Calculated properties

Q: What does r2SCAN+rVV10 give for the etch step (*Ge)2(*GeH)SiF + HF(g) → (*Ge)(*GeH)SiF2 + *GeH (HF breaking the Si-Ge back bond; Ge in place of three of the site's Si neighbours) on Si(100)-(2×1):H with one H on each dimer atom (lateral cell area of 1.18 nm²)?
A: The new Si–F bond length in the product is 1.60 angstrom and the new Ge–H bond length in the product is 1.54 angstrom.

Task: estimate the r2SCAN+rVV10 result for the etch step (*O)2SiF2 + HF(g) + NH3(g) → (*O)SiF3 + *OH + NH3(g) (HF breaking the Si-O back bond, with NH3 as the proton's relay) on amorphous SiO2 with 4.1 OH per nm² (at a site where one Si atom starts bonded to F at 1.58, F at 1.58, O at 1.59, O at 1.61 Å, 1.45 nm² cell) (remark: one patch of a glass that a learned potential made; one site of one small amorphous model; the reference surface relaxed to a lower form; the surface is metastable, as it has a lower form).
Answer: new Si–F bond length in the product 1.58 angstrom and new O–H bond length in the product 0.96 angstrom

Q: What does r2SCAN+rVV10 give for the etch step (*N)2(*NH)SiF + HF(g) + HF(g) → (*N)2SiF2···*NH2 + HF(g) (HF adding across the Si-N back bond (to *NH), with a second HF as the proton's relay) on F/NH-terminated β-Si3N4(0001) (6.0 F/nm², 6.0 NH/nm²) (periodic slab with a lateral area of 1.50 nm²)?
A: The new Si-F bond length in the product is 1.66 angstrom and the new N-H bond length in the product is 1.02 angstrom.

Q: What does r2SCAN+rVV10 give for the etch step (*Ge)2(*GeH)SiH + F2(g) → (*Ge)2SiHF + *GeHF (F2 breaking the Si-Ge dimer bond) on Si0.5Ge0.5(100) (2×1) reconstruction with one H on each atom of the dimers (bonded neighbors of one Si in the initial state: H (1.49 Å), Ge (2.38 Å), Ge (2.39 Å), Ge (2.44 Å), lateral cell area 1.22 nm²) (remark: one random arrangement of the alloy)?
A: The new Si–F bond length in the product is 1.60 angstrom and the new Ge–F bond length in the product is 1.77 angstrom.